{"formula": "Mg2MnIn3S8", "sg": "C2/m", "xc": "r2SCAN", "rms displacement at 298 K (In, a) [Å]": 0.111, "rms displacement at 298 K (In, b) [Å]": 0.100, "rms displacement at 298 K (In, c) [Å]": 0.104, "rms displacement at 298 K (S, a) [Å]": 0.100, "rms displacement at 298 K (S, b) [Å]": 0.096, "rms displacement at 298 K (S, c) [Å]": 0.095}
{"formula": "NaCaSiO3(OH)", "sg": "P21", "xc": "r2SCAN", "rms displacement at 298 K (O, a) [Å]": 0.101, "rms displacement at 298 K (O, b) [Å]": 0.094, "rms displacement at 298 K (O, c) [Å]": 0.101}
{"formula": "CsPaF6", "sg": "R-3", "xc": "r2SCAN", "rms displacement at 298 K (Cs, c) [Å]": 0.205, "rms displacement at 298 K (Cs, perpendicular to c) [Å]": 0.172, "rms displacement at 298 K (Pa, c) [Å]": 0.188, "rms displacement at 298 K (Pa, perpendicular to c) [Å]": 0.159, "rms displacement at 298 K (F, c) [Å]": 0.242, "rms displacement at 298 K (F, perpendicular to c) [Å]": 0.198}
{"formula": "AgSiP", "sg": "R3m", "xc": "r2SCAN", "rms displacement at 298 K (Ag, c) [Å]": 0.093, "rms displacement at 298 K (Ag, perpendicular to c) [Å]": 0.222, "rms displacement at 298 K (Si, c) [Å]": 0.091, "rms displacement at 298 K (Si, perpendicular to c) [Å]": 0.091, "rms displacement at 298 K (P, c) [Å]": 0.093, "rms displacement at 298 K (P, perpendicular to c) [Å]": 0.087}
{"formula": "Fe6Ge5", "sg": "C2/m", "xc": "r2SCAN", "rms displacement at 298 K (Fe, a) [Å]": 0.081, "rms displacement at 298 K (Fe, b) [Å]": 0.076, "rms displacement at 298 K (Fe, c) [Å]": 0.082, "rms displacement at 298 K (Ge, a) [Å]": 0.083, "rms displacement at 298 K (Ge, b) [Å]": 0.076, "rms displacement at 298 K (Ge, c) [Å]": 0.082}
{"formula": "PrGaO3", "sg": "Pnma", "xc": "r2SCAN", "rms displacement at 298 K (Pr, a) [Å]": 0.071, "rms displacement at 298 K (Pr, b) [Å]": 0.065, "rms displacement at 298 K (Pr, c) [Å]": 0.067, "rms displacement at 298 K (Ga, a) [Å]": 0.059, "rms displacement at 298 K (Ga, b) [Å]": 0.058, "rms displacement at 298 K (Ga, c) [Å]": 0.058}
{"formula": "KGaH4", "sg": "Pnma", "xc": "r2SCAN", "rms displacement at 298 K (H, a) [Å]": 0.251, "rms displacement at 298 K (H, b) [Å]": 0.260, "rms displacement at 298 K (H, c) [Å]": 0.255}
{"formula": "β-Al2TiO5", "sg": "Cmcm", "xc": "r2SCAN", "rms displacement at 298 K (Al, a) [Å]": 0.056, "rms displacement at 298 K (Al, b) [Å]": 0.058, "rms displacement at 298 K (Al, c) [Å]": 0.067, "rms displacement at 298 K (Ti, a) [Å]": 0.055, "rms displacement at 298 K (Ti, b) [Å]": 0.057, "rms displacement at 298 K (Ti, c) [Å]": 0.054}
{"formula": "Ba2SiS4", "sg": "Pnma", "xc": "r2SCAN+rVV10", "rms displacement at 298 K (Ba, a) [Å]": 0.110, "rms displacement at 298 K (Ba, b) [Å]": 0.125, "rms displacement at 298 K (Ba, c) [Å]": 0.149, "rms displacement at 298 K (Si, a) [Å]": 0.094, "rms displacement at 298 K (Si, b) [Å]": 0.092, "rms displacement at 298 K (Si, c) [Å]": 0.098}
{"formula": "HoAsSe", "sg": "Pnma", "xc": "r2SCAN", "rms displacement at 298 K (Se, a) [Å]": 0.081, "rms displacement at 298 K (Se, b) [Å]": 0.072, "rms displacement at 298 K (Se, c) [Å]": 0.072}
{"formula": "Rb2Co(H2P2O7)2·2H2O", "sg": "P-1", "xc": "r2SCAN+U", "rms displacement at 298 K (Rb, a) [Å]": 0.162, "rms displacement at 298 K (Rb, b) [Å]": 0.165, "rms displacement at 298 K (Rb, c) [Å]": 0.151, "rms displacement at 298 K (Co, a) [Å]": 0.112, "rms displacement at 298 K (Co, b) [Å]": 0.111, "rms displacement at 298 K (Co, c) [Å]": 0.106}
{"formula": "monoclinic double perovskite Sr2YNbO6", "xc": "r2SCAN", "rms displacement at 298 K (Sr, a) [Å]": 0.086, "rms displacement at 298 K (Sr, b) [Å]": 0.089, "rms displacement at 298 K (Sr, c) [Å]": 0.088, "rms displacement at 298 K (Y, a) [Å]": 0.064, "rms displacement at 298 K (Y, b) [Å]": 0.063, "rms displacement at 298 K (Y, c) [Å]": 0.065}
{"formula": "mawbyite (PbFe2(AsO4)2(OH)2)", "xc": "r2SCAN+U", "rms displacement at 298 K (O, a) [Å]": 0.099, "rms displacement at 298 K (O, b) [Å]": 0.101, "rms displacement at 298 K (O, c) [Å]": 0.099}
{"formula": "Sr2Zr7O16", "sg": "R-3", "xc": "r2SCAN", "rms displacement at 298 K (Sr, c) [Å]": 0.068, "rms displacement at 298 K (Sr, perpendicular to c) [Å]": 0.073, "rms displacement at 298 K (Zr, c) [Å]": 0.055, "rms displacement at 298 K (Zr, perpendicular to c) [Å]": 0.058, "rms displacement at 298 K (O, c) [Å]": 0.073, "rms displacement at 298 K (O, perpendicular to c) [Å]": 0.074}
{"formula": "BiFePtO6", "sg": "P-31c", "xc": "r2SCAN+U", "rms displacement at 298 K (O, c) [Å]": 0.087, "rms displacement at 298 K (O, perpendicular to c) [Å]": 0.076}
{"formula": "Cu3Sn", "sg": "P63/mmc", "xc": "r2SCAN", "rms displacement at 298 K (Cu, c) [Å]": 0.090, "rms displacement at 298 K (Cu, perpendicular to c) [Å]": 0.113, "rms displacement at 298 K (Sn, c) [Å]": 0.089, "rms displacement at 298 K (Sn, perpendicular to c) [Å]": 0.085}
{"formula": "Pb2Cu(BO3)2", "sg": "P21/c", "xc": "r2SCAN", "rms displacement at 298 K (Pb, a) [Å]": 0.096, "rms displacement at 298 K (Pb, b) [Å]": 0.105, "rms displacement at 298 K (Pb, c) [Å]": 0.106, "rms displacement at 298 K (Cu, a) [Å]": 0.093, "rms displacement at 298 K (Cu, b) [Å]": 0.081, "rms displacement at 298 K (Cu, c) [Å]": 0.094}
{"formula": "BiCd2SbO6", "sg": "R3", "xc": "r2SCAN", "rms displacement at 298 K (Bi, c) [Å]": 0.082, "rms displacement at 298 K (Bi, perpendicular to c) [Å]": 0.078, "rms displacement at 298 K (Cd, c) [Å]": 0.103, "rms displacement at 298 K (Cd, perpendicular to c) [Å]": 0.083, "rms displacement at 298 K (Sb, c) [Å]": 0.070, "rms displacement at 298 K (Sb, perpendicular to c) [Å]": 0.061}
{"formula": "BaZn(CN2)2", "sg": "Pbca", "xc": "r2SCAN", "rms displacement at 298 K (C, a) [Å]": 0.111, "rms displacement at 298 K (C, b) [Å]": 0.102, "rms displacement at 298 K (C, c) [Å]": 0.100, "rms displacement at 298 K (N, a) [Å]": 0.129, "rms displacement at 298 K (N, b) [Å]": 0.117, "rms displacement at 298 K (N, c) [Å]": 0.112}
{"formula": "Cu3In3O8", "sg": "P21/c", "xc": "r2SCAN", "rms displacement at 298 K (O, a) [Å]": 0.074, "rms displacement at 298 K (O, b) [Å]": 0.079, "rms displacement at 298 K (O, c) [Å]": 0.079}
{"formula": "SrGaSbO5", "sg": "C2/c", "xc": "r2SCAN", "rms displacement at 298 K (Sb, a) [Å]": 0.062, "rms displacement at 298 K (Sb, b) [Å]": 0.059, "rms displacement at 298 K (Sb, c) [Å]": 0.060, "rms displacement at 298 K (O, a) [Å]": 0.090, "rms displacement at 298 K (O, b) [Å]": 0.079, "rms displacement at 298 K (O, c) [Å]": 0.094}
{"formula": "BaBAsS4", "sg": "Pnma", "xc": "r2SCAN+rVV10", "rms displacement at 298 K (Ba, a) [Å]": 0.123, "rms displacement at 298 K (Ba, b) [Å]": 0.132, "rms displacement at 298 K (Ba, c) [Å]": 0.119, "rms displacement at 298 K (B, a) [Å]": 0.124, "rms displacement at 298 K (B, b) [Å]": 0.098, "rms displacement at 298 K (B, c) [Å]": 0.117}
{"formula": "YAlCO", "sg": "P63mc", "xc": "r2SCAN", "rms displacement at 298 K (Y, c) [Å]": 0.079, "rms displacement at 298 K (Y, perpendicular to c) [Å]": 0.056, "rms displacement at 298 K (Al, c) [Å]": 0.055, "rms displacement at 298 K (Al, perpendicular to c) [Å]": 0.068, "rms displacement at 298 K (C, c) [Å]": 0.073, "rms displacement at 298 K (C, perpendicular to c) [Å]": 0.063}
{"formula": "SrCaSeS", "sg": "R3m", "xc": "r2SCAN+rVV10", "rms displacement at 298 K (S, c) [Å]": 0.091, "rms displacement at 298 K (S, perpendicular to c) [Å]": 0.091}